Cr2HfTiN4 (P2/m) / PBE / DOS within ~0.2 eV of E_F: 0.257 states/eV per atom / spin polarization around the Fermi energy: -70.28 % / maximum spin magnetic moment on a single atom: 2.331 μ_B
GaAs, sheet / PBEsol (remark: doubtful) / DOS within ~0.2 eV of E_F: 0.066 states/eV per atom
tetragonal YBaCuFeO5 (No. 99), +1.5% uniaxial deformation along [001] / revPBE / DOS within ~0.2 eV of E_F: 0.224 states/eV per atom / spin polarization around the Fermi energy: -13.86 % / maximum spin magnetic moment on a single atom: 3.126 μ_B
monoclinic TaPtS4 (No. 10) / optB86b-vdW / DOS within ~0.2 eV of E_F: 0.559 states/eV per atom
tetragonal Zr2Pd3AlCl2 (No. 119), at p = 1.5 GPa / LDA / DOS within ~0.2 eV of E_F: 0.555 states/eV per atom
trigonal VPtS2Se2 (No. 164) / PBE+D3(BJ) / DOS within ~0.2 eV of E_F: 0.341 states/eV per atom / spin polarization around the Fermi energy: 58.72 % / maximum spin magnetic moment on a single atom: 1.158 μ_B
NiCu2Zn (P4/mmm), -1.6% biaxial strain in the (001) plane / PBEsol / DOS within ~0.2 eV of E_F: 0.279 states/eV per atom / mean magnitude of the group velocity on the Fermi surface: 6.417 10⁵ m/s / strain energy: 4.259 meV/atom / average in-plane stress (σ_xx + σ_yy)/2 (tensile > 0): -3.802 GPa
trigonal VSnSe2S2 (No. 156), -1.5% uniaxial deformation along [1-100] / LDA / DOS within ~0.2 eV of E_F: 0.389 states/eV per atom / spin polarization around the Fermi energy: 70.64 % / maximum spin magnetic moment on a single atom: 1.226 μ_B
orthorhombic NbMoO5 (No. 38), -0.5% uniaxial deformation along [001] / PBEsol / DOS within ~0.2 eV of E_F: 0.291 states/eV per atom / spin polarization around the Fermi energy: 20.59 % / maximum spin magnetic moment on a single atom: 0.461 μ_B / strain energy: 0.304 meV/atom / tension-positive uniaxial stress: -0.845 GPa
ZnGeN2 (P-6m2) / revTPSS (remark: doubtful) / DOS within ~0.2 eV of E_F: 0.327 states/eV per atom
delafossite PdCoO2 (R-3m) / r2SCAN (remark: doubtful) / DOS within ~0.2 eV of E_F: 0.121 states/eV per atom
hexagonal Cd3Ga2Ge3C2 (No. 187), at p = 3 GPa / MS2 / DOS within ~0.2 eV of E_F: 0.426 states/eV per atom
tetragonal CsScBr2Cl (No. 123), +1.5% (110) biaxial strain / rev-vdW-DF2 / DOS within ~0.2 eV of E_F: 0.601 states/eV per atom / strain energy: 2.081 meV/atom / average in-plane stress (σ_xx + σ_yy)/2 (tensile > 0): 0.859 GPa
orthorhombic ScNbSi2 (No. 26) / PBEsol / DOS within ~0.2 eV of E_F: 0.267 states/eV per atom
tetragonal Sn2GeC (No. 115), +2% biaxial strain parallel to (001), zero out-of-plane strain / revPBE / DOS within ~0.2 eV of E_F: 0.120 states/eV per atom
monoclinic ZrPt3Si4 (No. 6), +3% (001) biaxial strain / PBEsol / DOS within ~0.2 eV of E_F: 0.487 states/eV per atom / strain energy: 9.615 meV/atom / average in-plane stress (σ_xx + σ_yy)/2 (tensile > 0): 2.607 GPa
rhombohedral CuBiTe2 (No. 160), at p = 4 GPa / PBEsol / DOS within ~0.2 eV of E_F: 0.531 states/eV per atom / mean magnitude of the group velocity on the Fermi surface: 6.679 10⁵ m/s
rock-salt TiN (Fm-3m), +0.75% biaxial strain in the (001) plane / r²SCAN+rVV10 / DOS within ~0.2 eV of E_F: 0.412 states/eV per atom / mean magnitude of the group velocity on the Fermi surface: 7.232 10⁵ m/s / strain energy: 2.199 meV/atom / average in-plane stress (σ_xx + σ_yy)/2 (tensile > 0): 5.007 GPa
trigonal ordered TiS1.5Se0.5 (No. 156), +0.75% (0001) biaxial strain / rev-vdW-DF2 (remark: doubtful) / DOS within ~0.2 eV of E_F: 0.196 states/eV per atom
trigonal In2AlP2Sb (No. 156) / PBE / DOS within ~0.2 eV of E_F: 0.049 states/eV per atom
monoclinic Pt3PdGeSi3 (No. 6) / r2SCAN / DOS within ~0.2 eV of E_F: 0.232 states/eV per atom
HfWO4 (P4/mmm), +3% biaxial strain in the (110) plane, other dimensions held / PBE / DOS within ~0.2 eV of E_F: 0.927 states/eV per atom / strain energy: 36.99 meV/atom / average in-plane stress (σ_xx + σ_yy)/2 (tensile > 0): 16.93 GPa
CdZn3 (Pmm2), +1.6% uniaxial strain along [010], other dimensions held / PBE / DOS within ~0.2 eV of E_F: 0.282 states/eV per atom / mean magnitude of the group velocity on the Fermi surface: 10.87 10⁵ m/s / strain energy: 1.499 meV/atom / tension-positive uniaxial stress: 2.050 GPa
monoclinic RuCo2Cu (No. 8), +3% biaxial strain parallel to (100), zero out-of-plane strain / PBE / DOS within ~0.2 eV of E_F: 1.198 states/eV per atom / mean magnitude of the group velocity on the Fermi surface: 2.309 10⁵ m/s / spin polarization around the Fermi energy: -38.76 % / maximum spin magnetic moment on a single atom: 1.863 μ_B / strain energy: 28.52 meV/atom
monoclinic ordered Ga0.5In0.5P0.5Sb0.5 (No. 12) / PBEsol / DOS within ~0.2 eV of E_F: 0.384 states/eV per atom / mean magnitude of the group velocity on the Fermi surface: 10.39 10⁵ m/s
orthorhombic ZrMoCu6 (No. 25) / WC / DOS within ~0.2 eV of E_F: 0.432 states/eV per atom
trigonal CuGeSb2S5 (No. 156) / LDA (VWN) / DOS within ~0.2 eV of E_F: 0.460 states/eV per atom
tetragonal TiNbN2 (No. 123), +2.4% (110) biaxial strain / PBEsol / DOS within ~0.2 eV of E_F: 0.494 states/eV per atom / mean magnitude of the group velocity on the Fermi surface: 7.213 10⁵ m/s / strain energy: 25.31 meV/atom / average in-plane stress (σ_xx + σ_yy)/2 (tensile > 0): 16.49 GPa
hexagonal close-packed Tc, at p = 10 GPa / SCAN / DOS within ~0.2 eV of E_F: 0.917 states/eV per atom / mean magnitude of the group velocity on the Fermi surface: 5.670 10⁵ m/s
monoclinic PtPd2Ni3Si3 (No. 6), +1% (001) biaxial strain / PBEsol / DOS within ~0.2 eV of E_F: 0.247 states/eV per atom
monoclinic W2VSi6 (No. 12) / PBE / DOS within ~0.2 eV of E_F: 0.315 states/eV per atom
trigonal HfZrTiN3 (No. 156), +1.5% (0001) biaxial strain / r²SCAN+rVV10 / DOS within ~0.2 eV of E_F: 0.342 states/eV per atom